Simulation summary

| Crystal | Case | Functional | Remark | Result |
|---|---|---|---|---|
| In-substituted Si₃Ge (P-4m2, 6.25% of Ge atoms replaced, dopant density 7.5×10²⁰ cm⁻³) | ordered alloy, periodic array of neutral dopants, at the undoped r2SCAN lattice, no spin-orbit coupling | TASK on r2SCAN geometries | not checked against measurements | dopant scattering potential for holes (rms matrix element times cell volume, between states 0.57 Å⁻¹ apart and 0.32 eV from the band edge) 150 eV Å³ |
| InAs (F-43m) with Cd on 1.56% of the In sites (2.8×10²⁰ cm⁻³) | periodic array of neutral dopants, at the undoped r2SCAN+rVV10 lattice, no spin-orbit coupling | TASK on r2SCAN geometries | not checked against measurements | dopant scattering potential for holes (rms matrix element times cell volume, between states 0.45 Å⁻¹ apart and 0.17 eV from the band edge) 52 eV Å³ |
| hexagonal GaN (P63mc) with Mg substituting for 2.78% of the Ga atoms (1.2×10²¹ cm⁻³) | periodic array of neutral dopants, at the undoped r2SCAN lattice, no spin-orbit coupling | TASK on r2SCAN geometries | not checked against measurements | dopant scattering potential for holes (rms matrix element times cell volume, between states 0.61 Å⁻¹ apart and 0.17 eV from the band edge) 28 eV Å³ |
| 2H-WSe₂:Ta (P63/mmc, [Ta] = 3.2×10²⁰ cm⁻³, 2% of W sites) | bulk layered crystal, periodic array of neutral dopants, at the undoped r2SCAN+rVV10 lattice, no spin-orbit coupling | LAK on r2SCAN+rVV10 geometries | not checked against measurements | dopant scattering potential for holes (rms matrix element times cell volume, between states 1.16 Å⁻¹ apart and 0.22 eV from the band edge) 23 eV Å³ |
| hexagonal GaN (P63mc) with Zn substituting for 6.25% of the Ga atoms (2.7×10²¹ cm⁻³) | periodic array of neutral dopants, at the undoped r2SCAN lattice, no spin-orbit coupling | TASK on r2SCAN geometries | not checked against measurements | dopant scattering potential for holes (rms matrix element times cell volume, between states 0.61 Å⁻¹ apart and 0.17 eV from the band edge) 40 eV Å³ |
| Si₃Ge (space group P-4m2) with 4.17% of the Si atoms replaced by Al (1.5×10²¹ cm⁻³) | ordered alloy, periodic array of neutral dopants, site beside 2 Si and 2 Ge, at the undoped r2SCAN lattice, site symmetry mm2, no spin-orbit coupling | LAK on r2SCAN geometries | not checked against measurements; another form is close in energy, and other methods may prefer it | dopant scattering potential for holes (rms matrix element times cell volume, between states 0.81 Å⁻¹ apart and 0.34 eV from the band edge) 110 eV Å³ |
| Fd-3m diamond containing 2.8×10²¹ cm⁻³ of substitutional B (1.56% of all C sites) | periodic array of neutral dopants, at the undoped r2SCAN lattice, no spin-orbit coupling | TASK on r2SCAN geometries | not checked against measurements | dopant scattering potential for holes (rms matrix element times cell volume, between states 0.88 Å⁻¹ apart and 0.72 eV from the band edge) 3 eV Å³ |
| As-site-doped InAs (F-43m) with 5.6×10²⁰ Ge atoms per cm³ (3.12% of that sublattice) | periodic array of neutral dopants, at the undoped r2SCAN+rVV10 lattice, no spin-orbit coupling | HSE06 on r2SCAN geometries | not checked against measurements | dopant scattering potential for holes (rms matrix element times cell volume, between states 0.52 Å⁻¹ apart and 0.24 eV from the band edge) 94 eV Å³ |
| B-substituted Si₃Ge (P-4m2, 2.08% of Si atoms replaced, dopant density 7.5×10²⁰ cm⁻³) | ordered alloy, periodic array of neutral dopants, site beside 4 Si, at the undoped r2SCAN lattice, site symmetry -42m, no spin-orbit coupling | HSE06 on r2SCAN geometries | not checked against measurements; another form is close in energy, and other methods may prefer it | dopant scattering potential for holes (rms matrix element times cell volume, between states 0.57 Å⁻¹ apart and 0.32 eV from the band edge) 35 eV Å³ |
| 2H-WS2 (P63/mmc) with As on 1.56% of the S sites (5.7×10²⁰ cm⁻³) | bulk layered crystal, periodic array of neutral dopants, at the undoped r2SCAN+rVV10 lattice, no spin-orbit coupling | HSE06 on r2SCAN+rVV10 geometries | not checked against measurements | dopant scattering potential for holes (rms matrix element times cell volume, between states 0.57 Å⁻¹ apart and 0.52 eV from the band edge) 80 eV Å³ |
| 2H-WS₂:Ta (P63/mmc, [Ta] = 3.7×10²⁰ cm⁻³, 2% of W sites) | bulk layered crystal, periodic array of neutral dopants, at the undoped r2SCAN+rVV10 lattice, no spin-orbit coupling | LAK on r2SCAN+rVV10 geometries | not checked against measurements | dopant scattering potential for holes (rms matrix element times cell volume, between states 0.46 Å⁻¹ apart and 0.34 eV from the band edge) 120 eV Å³ |
| In-site-doped InP (F-43m) with 6.1×10²⁰ Be atoms per cm³ (3.12% of that sublattice) | periodic array of neutral dopants, at the undoped r2SCAN+rVV10 lattice, no spin-orbit coupling | LAK on r2SCAN geometries | not checked against measurements | dopant scattering potential for holes (rms matrix element times cell volume, between states 0.53 Å⁻¹ apart and 0.23 eV from the band edge) 34 eV Å³ |
| Ge-site-doped SiGe (F-43m) with 8.7×10²⁰ Ga atoms per cm³ (3.7% of that sublattice) | ordered alloy, periodic array of neutral dopants, at the undoped r2SCAN lattice, no spin-orbit coupling | HSE06 on r2SCAN geometries | not checked against measurements | dopant scattering potential for holes (rms matrix element times cell volume, between states 0.65 Å⁻¹ apart and 0.43 eV from the band edge) 42 eV Å³ |
| As-site-doped InAs (F-43m) with 2.8×10²⁰ Si atoms per cm³ (1.56% of that sublattice) | periodic array of neutral dopants, at the undoped r2SCAN+rVV10 lattice, no spin-orbit coupling | LAK on r2SCAN geometries | not checked against measurements | dopant scattering potential for holes (rms matrix element times cell volume, between states 0.45 Å⁻¹ apart and 0.17 eV from the band edge) 65 eV Å³ |
| 2H-WSe₂ (space group P63/mmc) with V replacing 2% of the W atoms (3.2×10²⁰ cm⁻³) | bulk layered crystal, periodic array of neutral dopants, at the undoped r2SCAN+rVV10 lattice, no spin-orbit coupling | r2SCAN on r2SCAN+rVV10 geometries | not checked against measurements | dopant scattering potential for holes (rms matrix element times cell volume, between states 1.16 Å⁻¹ apart and 0.22 eV from the band edge) 24 eV Å³ |
| Al-substituted Si₃Ge (P-4m2, 6.25% of Ge atoms replaced, dopant density 7.5×10²⁰ cm⁻³) | ordered alloy, periodic array of neutral dopants, at the undoped r2SCAN lattice, no spin-orbit coupling | r2SCAN meta-GGA | not checked against measurements | dopant scattering potential for holes (rms matrix element times cell volume, between states 0.57 Å⁻¹ apart and 0.32 eV from the band edge) 77 eV Å³ |
| GaAs (F-43m) with Ge on 3.7% of the As sites (8.1×10²⁰ cm⁻³) | periodic array of neutral dopants, at the undoped r2SCAN lattice, no spin-orbit coupling | HSE06 on r2SCAN geometries | not checked against measurements | dopant scattering potential for holes (rms matrix element times cell volume, between states 0.64 Å⁻¹ apart and 0.34 eV from the band edge) 60 eV Å³ |
| GaN (space group P63mc) with 1.39% Mg occupancy of the Ga sites (6.1×10²⁰ Mg atoms per cm³) | periodic array of neutral dopants, at the undoped r2SCAN lattice, no spin-orbit coupling | LAK on r2SCAN geometries | not checked against measurements | dopant scattering potential for holes (rms matrix element times cell volume, between states 0.40 Å⁻¹ apart and 0.08 eV from the band edge) 46 eV Å³ |
| InP (F-43m) with C on 3.7% of the P sites (7.3×10²⁰ cm⁻³) | periodic array of neutral dopants, at the undoped r2SCAN+rVV10 lattice, no spin-orbit coupling | r2SCAN meta-GGA | not checked against measurements | dopant scattering potential for holes (rms matrix element times cell volume, between states 0.62 Å⁻¹ apart and 0.28 eV from the band edge) 6 eV Å³ |
| As-site-doped InAs (F-43m) with 5.6×10²⁰ C atoms per cm³ (3.12% of that sublattice) | periodic array of neutral dopants, at the undoped r2SCAN+rVV10 lattice, no spin-orbit coupling | r2SCAN meta-GGA | not checked against measurements | dopant scattering potential for holes (rms matrix element times cell volume, between states 0.52 Å⁻¹ apart and 0.24 eV from the band edge) 44 eV Å³ |
| In-site-doped InAs (F-43m) with 5.6×10²⁰ Be atoms per cm³ (3.12% of that sublattice) | periodic array of neutral dopants, at the undoped r2SCAN+rVV10 lattice, no spin-orbit coupling | HSE06 on r2SCAN geometries | not checked against measurements | dopant scattering potential for holes (rms matrix element times cell volume, between states 0.52 Å⁻¹ apart and 0.24 eV from the band edge) 39 eV Å³ |
| Si₃Ge (space group P-4m2) with 4.17% of the Si atoms replaced by In (1.5×10²¹ cm⁻³) | ordered alloy, periodic array of neutral dopants, site beside 2 Si and 2 Ge, at the undoped r2SCAN lattice, site symmetry mm2, no spin-orbit coupling | r2SCAN meta-GGA | not checked against measurements; another form is close in energy, and other methods may prefer it | dopant scattering potential for holes (rms matrix element times cell volume, between states 0.81 Å⁻¹ apart and 0.34 eV from the band edge) 160 eV Å³ |
| zinc-blende SiC (3C, F-43m) with 3.7% B substitution on the Si sublattice (1.8×10²¹ dopants/cm³) | periodic array of neutral dopants, at the undoped r2SCAN lattice, no spin-orbit coupling | r2SCAN meta-GGA | not checked against measurements | dopant scattering potential for holes (rms matrix element times cell volume, between states 0.83 Å⁻¹ apart and 0.26 eV from the band edge) 15 eV Å³ |
| Si (Fd-3m) with Ga on 0.463% of the Si sites (2.3×10²⁰ cm⁻³) | periodic array of neutral dopants, at the undoped r2SCAN lattice, no spin-orbit coupling | r2SCAN meta-GGA | not checked against measurements | dopant scattering potential for holes (rms matrix element times cell volume, between states 0.39 Å⁻¹ apart and 0.12 eV from the band edge) 110 eV Å³ |